Simulation summary

- orthorhombic hafnium(IV) oxide in Pca2_1, No. 29, Al_{Hf}-F_{O} associate, ground-state configuration in each charge state: DD-r²SCAN (remark: not checked against measurements) lowest principal value of the elastic dipole (positive if it expands the crystal) (charge 0) -8.2 eV, middle principal value of the elastic dipole (positive if it expands the crystal) (charge 0) -4.2 eV, highest principal value of the elastic dipole (positive if it expands the crystal) (charge 0) 2.6 eV
- diamond cubic elemental silicon in Fd-3m, No. 227, B_{Si}-V_{Si} associate, ground-state configuration in each charge state: r2SCAN (remark: the spin is unsure) lowest principal value of the elastic dipole (positive if it expands the crystal) (charge -1, Fermi level at the valence band top) -14.7 eV, middle principal value of the elastic dipole (positive if it expands the crystal) (charge -1, Fermi level at the valence band top) -14.7 eV, highest principal value of the elastic dipole (positive if it expands the crystal) (charge -1, Fermi level at the valence band top) -8.4 eV
- 3C-carborundum, Ca_{i} defect, in the lowest-energy configuration along its migration path: r2SCAN (remark: a rival form or path lies close; not checked against measurements) lowest principal value of the elastic dipole (positive if it expands the crystal) (charge +2, Fermi level at the valence band top) 19.9 eV, middle principal value of the elastic dipole (positive if it expands the crystal) (charge +2, Fermi level at the valence band top) 31.3 eV, highest principal value of the elastic dipole (positive if it expands the crystal) (charge +2, Fermi level at the valence band top) 38.7 eV
- wurtzite aluminium nitride in P6_3mc, No. 186, Zn_{Al}-H_{i} associate, ground-state configuration in each charge state: HSEsol (remark: not checked against measurements) lowest principal value of the elastic dipole (positive if it expands the crystal) (charge 0) 9.3 eV, middle principal value of the elastic dipole (positive if it expands the crystal) (charge 0) 9.3 eV, highest principal value of the elastic dipole (positive if it expands the crystal) (charge 0) 13.0 eV